With r²SCAN+rVV10, we obtain for CoTeI (Pmmn) an average Bader volume per Co atom of 12.1 Å^3, an average Bader volume per Te atom of 27.6 Å^3 and an average Bader volume per I atom of 39.0 Å^3. With r²SCAN, we obtain for Sr6Ag5In (Immm) an average Bader volume per Sr atom of 21.6 Å^3, an average Bader volume per Ag atom of 38.2 Å^3 and an average Bader volume per In atom of 43.1 Å^3. Calculations on Cu6SnWS8 (F-43m) with r²SCAN yield an average Bader volume per Cu atom of 13.6 Å^3, an average Bader volume per Sn atom of 18.3 Å^3, an average Bader volume per W atom of 13.6 Å^3 and an average Bader volume per S atom of 25.2 Å^3. With r²SCAN, we obtain for TaIr2Zn (I4/mmm) an average Bader volume per Ta atom of 11.8 Å^3, an average Bader volume per Ir atom of 18.5 Å^3 and an average Bader volume per Zn atom of 10.4 Å^3. Calculations on MgMnCu4Ga2 (P4/mmm) with r²SCAN yield an average Bader volume per Mg atom of 5.3 Å^3, an average Bader volume per Mn atom of 11.4 Å^3, an average Bader volume per Cu atom of 14.8 Å^3 and an average Bader volume per Ga atom of 15.5 Å^3. Calculations on NaCaMgCrSi4O12 (C2) with r²SCAN+U yield an average Bader volume per Na atom of 7.9 Å^3, an average Bader volume per Ca atom of 11.4 Å^3, an average Bader volume per Mg atom of 4.5 Å^3, an average Bader volume per Cr atom of 7.8 Å^3, an average Bader volume per Si atom of 2.8 Å^3 and an average Bader volume per O atom of 14.3 Å^3. Calculations on La5Rh4 (Pnma) with r²SCAN yield an average Bader volume per La atom of 22.9 Å^3 and an average Bader volume per Rh atom of 27.3 Å^3. With r²SCAN, we obtain for NiRh4Cu (P4/mmm) an average Bader volume per Ni atom of 10.7 Å^3, an average Bader volume per Rh atom of 14.1 Å^3 and an average Bader volume per Cu atom of 10.8 Å^3. With r²SCAN, we obtain for Ni3Zn2In (P4/mmm) an average Bader volume per Ni atom of 12.6 Å^3, an average Bader volume per Zn atom of 11.4 Å^3 and an average Bader volume per In atom of 15.9 Å^3. Calculations on Zr5S8 (R-3m) with r²SCAN yield an average Bader volume per Zr atom of 13.0 Å^3 and an average Bader volume per S atom of 26.3 Å^3. With r²SCAN, we obtain for Mg3AsN (R-3c) an average Bader volume per Mg atom of 5.6 Å^3, an average Bader volume per As atom of 38.2 Å^3 and an average Bader volume per N atom of 19.5 Å^3. Calculations on C10H5FN2 (P-1) with r²SCAN+rVV10 yield an average Bader volume per C atom of 10.1 Å^3, an average Bader volume per H atom of 5.9 Å^3, an average Bader volume per N atom of 22.1 Å^3 and an average Bader volume per F atom of 16.8 Å^3. Calculations on BaRhSb2 (Cmcm) with r²SCAN+rVV10 yield an average Bader volume per Ba atom of 26.8 Å^3, an average Bader volume per Rh atom of 21.9 Å^3 and an average Bader volume per Sb atom of 29.7 Å^3. With r²SCAN, we obtain for monoclinic Nb12O29 an average Bader volume per Nb atom of 9.7 Å^3 and an average Bader volume per O atom of 15.3 Å^3. Calculations on C15H13BrO3S (P21) with r²SCAN+rVV10 yield an average Bader volume per C atom of 9.9 Å^3, an average Bader volume per H atom of 6.3 Å^3, an average Bader volume per O atom of 15.4 Å^3, an average Bader volume per S atom of 24.2 Å^3 and an average Bader volume per Br atom of 35.8 Å^3. Calculations on Ca2LaNi (Cmcm) with r²SCAN yield an average Bader volume per Ca atom of 19.8 Å^3, an average Bader volume per La atom of 44.3 Å^3 and an average Bader volume per Ni atom of 38.6 Å^3.